Simulation summary

At the HSE06 on r²SCAN+rVV10 geometries level, ML α-In2Se3 (at -4% biaxial strain, uniform polarization reversal at fixed lattice) (remark: not checked against measurements; not at this method's own saddle) shows a switching barrier of 20.54 meV per 5-atom cell. At the PBEsol in Quantum ESPRESSO on VASP's geometries level, an α-In2Se3-type Ga2S3 monolayer (at +1% biaxial strain, uniform polarization reversal at fixed lattice) (remark: not checked against measurements) shows a switching barrier of 113.41 meV per 5-atom cell. According to r²SCAN+rVV10, an α-In2Se3-type Ga2Se3 monolayer (at +4% biaxial strain, uniform polarization reversal at fixed lattice) (remark: not checked against measurements) has a switching barrier of 12.55 meV per 5-atom cell.